| compound | space group | case | theory | remark | result |
|---|---|---|---|---|---|
| MnP2GeSe6 | - | neutral Se-on-P antisite in a sheet, 30-atom cell | HSE06 hybrid DFT | doubtful | valence band maximum below the vacuum level 5.70 eV |
| orthorhombic TaTi3Si4 | Pmmm, #47 | point defect Sb_Si (site 1 of 2), 1/16 substitution | SCAN | doubtful: it includes the strain energy of another functional's geometry | substitutional energy 0.89 eV |